PBEsol ΔSCF on r²SCAN+rVV10 geometries run on HfO2(-111) (monoclinic, clean surface), N atom (in C2H6N; bonded to 2 C, and to 2 Hf of the surface) of the adsorbed product of the step SiMe3(NMe2) → SiMe3* + NMe2*, coverage 0.76 per nm² (remark: its lab check passed, but had no case like this; the product may have lower forms) finished: E_B(N 1s) (adsorbate-free surface E_vac = 0, calibrated to one experimental line) = 403.07 eV
rev-vdW-DF2//r²SCAN+rVV10 run on MgCp2 adsorbed on AlN(0001), with NH2 on three in four of the top Al atoms and NH3 on the rest, coverage 1.00 per nm², intact (remark: not checked against measurements; the slab has an unscreened polarization field) finished: E_ad (negative values indicate attraction to the surface) = -0.44 eV